Simulation summary

Task: estimate the r²SCAN result for a neutral Ca vacancy defect in Ca₂Zn₃Ga₄Al [P4̄m2, no. 115] (40-atom supercell, referenced to the pure elements) (remark: doubtful).
Answer: defect formation enthalpy ΔH_f 2.97 eV

Task: estimate the WC result for a neutral Ga vacancy in In2GaN3 [C2221] (24-atom cell, from the pure elements) (remark: doubtful: it includes the strain energy of another functional's geometry).
Answer: defect formation enthalpy ΔH_f 7.64 eV

Task: estimate the r²SCAN result for neutral interstitial B in MgPtPd₄ [Cmmm, no. 65] (36-atom supercell, referenced to the pure elements).
Answer: defect formation enthalpy ΔH_f -1.02 eV

Task: estimate the PET-OMAD-S (machine-learned potential) result for a neutral Pd vacancy in SrPd2Au4 [I4/mmm] (28-atom cell, from the pure elements).
Answer: defect formation enthalpy ΔH_f 1.43 eV

Q: What does PET-OMat-S (machine-learned potential) give for a neutral Cu vacancy defect in Ba₂IrCu [R3m, no. 160] (28-atom supercell, referenced to the pure elements)?
A: The defect formation enthalpy ΔH_f is 0.67 eV.

Task: estimate the optB88-vdW result for the neutral Cd self-interstitial in ordered Cd₀.₇₅Hg₀.₂₅Se₀.₇₅Te₀.₂₅ [P3m1, no. 156] (32-atom supercell, referenced to the pure elements) (remark: doubtful: it includes the strain energy of another functional's geometry).
Answer: defect formation enthalpy ΔH_f 0.61 eV

Task: estimate the MACE-MPA-0 (machine-learned potential) result for a neutral Si vacancy defect in Mg₂TiSiN₄ [Pmn2₁, no. 31] (32-atom supercell, referenced to the pure elements).
Answer: defect formation enthalpy ΔH_f 9.77 eV

Q: What does r²SCAN give for a neutral K vacancy defect (site 2 of 2) in K₂S₂O₅ [P2₁/m, no. 11] (36-atom supercell, referenced to the pure elements)?
A: The defect formation enthalpy ΔH_f is 4.47 eV.

Task: estimate the r²SCAN+rVV10 result for a neutral C vacancy (next to 4 Hf and 2 Zr) in Hf2Zr2C3 [P-1] (28-atom cell, from the pure elements).
Answer: defect formation enthalpy ΔH_f 2.24 eV

Task: estimate the rev-vdW-DF2 result for a neutral In-on-Ga antisite (site 1 of 2) in InGaBAs₃ [P1, no. 1] (24-atom supercell, referenced to the pure elements) (remark: doubtful: it includes the strain energy of another functional's geometry).
Answer: defect formation enthalpy ΔH_f 0.45 eV

Q: What does HSE give for a neutral Mo vacancy defect in Mo₂Al [P3̄m1, no. 164] (27-atom supercell, Al-rich conditions) (remark: doubtful: it includes the strain energy of another functional's geometry)?
A: The defect formation enthalpy ΔH_f is 2.25 eV.

Q: What does r²SCAN give for a neutral Mo vacancy defect in Ta₃W₂Mo [Pm, no. 6] (36-atom supercell, referenced to the pure elements)?
A: The defect formation enthalpy ΔH_f is 4.11 eV.

Q: What does r²SCAN give for a neutral Mg vacancy defect (next to 2 Ag, 5 La, 4 Mg and 1 Rh) in Mg₄La₂RhAg [Amm2, no. 38] (32-atom supercell, referenced to the pure elements)?
A: The defect formation enthalpy ΔH_f is 1.57 eV.

Task: estimate the r²SCAN result for the neutral Se self-interstitial in ordered CdS₀.₂₅Se₀.₇₅ [Amm2, no. 38] (32-atom supercell, referenced to the pure elements).
Answer: defect formation enthalpy ΔH_f 1.49 eV

Task: estimate the SOGGA result for a neutral S vacancy defect (site 2 of 2) in Y₈C₃NS₄ [R3̄m, no. 166] (32-atom supercell, referenced to the pure elements) (remark: doubtful: it includes the strain energy of another functional's geometry).
Answer: defect formation enthalpy ΔH_f 4.64 eV

Task: estimate the r²SCAN result for a neutral Hf interstitial in Li2CaHfF8 [I-4] (24-atom cell, from the pure elements).
Answer: defect formation enthalpy ΔH_f 5.51 eV